Computed values

When a vacancy on the Ga sublattice next to a Zr dopant on a Ga site in monoclinic gallia (on the Ga site with 4 O neighbours at a mean 1.84 Å and the Ga site with 4 O neighbours at a mean 1.84 Å, net spin 2 μB at charge 0 and 1 μB at charge -1) is calculated with HISS (remark: it has rearranged away from the named sites; one charge is never the lowest (negative U); the host also self-traps holes; such values missed their lab check), the E_em^vert (h⁺ capture, initial q = -1) is 1.14 eV and the E_opt (vertical), hole photoionization to the valence band from charge 0 is 4.03 eV.
We ran r2SCAN on an O atom (bonded to 1 Ga and 2 Zn at 1.81 to 1.94 Å) in amorphous In-Ga-Zn-O (In:Ga:Zn = 1:3:6) (defect-free, quenched sample 5) (remark: such values missed their lab check; a learned potential made the glass) and found that its C_Q (e²qQ/h) of ¹⁷O is 5.42 MHz and its asymmetry parameter η of the electric field gradient tensor is 0.22.
We ran HSE06 on a Ga substitutional next to an Au substitutional in diamond cubic silicon (net spin 1 μB at charge -1 and 0 μB at charge -2) (remark: such values missed their lab check) and found that its emission FWHM at 0 K for hole capture in charge state -2 is 0.11 eV.
When the band of the N-H stretch of weakly hydrogen-bonded NH bonded to Hf and Si (one mode per cell) at the reacting site after the step N-Hf(NH2)(NEtMe)2* + NH3 → N-Hf(NH2)2(NEtMe)* + HNEtMe (earlier: Hf(NEtMe)4 binds at N-H and loses NEtMe as HNEtMe, then NH3 replaces the grafted group's NEtMe with NH2, releasing HNEtMe) on β-Si3N4(0001) with 6.0 NH2 and 6.0 NH per nm² (1.5 nm² cell) is calculated with PBEsol (remark: not checked against measurements; the product may have lower forms), the absolute IR intensity A per cell (E-field perpendicular to the surface) is 3.8 km/mol.